With LDA, we obtain for Au2AgIn [P3m1] an average band velocity magnitude at E_F of 10.45 10⁵ m/s.

Calculations on B2 CoAl [Pm-3m, No. 221] (+2% strain along [001], no Poisson relaxation) with PBEsol (remark: doubtful) yield an average band velocity magnitude at E_F of 2.869 10⁵ m/s.

Calculations on trigonal RhCuAl2 [P3m1, No. 156] (in the AgCuAl2 lattice) with PBE yield an average band velocity magnitude at E_F of 5.385 10⁵ m/s.

Calculations on epsilon-HfH2 [I4/mmm, No. 139] with LDA (remark: doubtful) yield an average band velocity magnitude at E_F of 5.012 10⁵ m/s.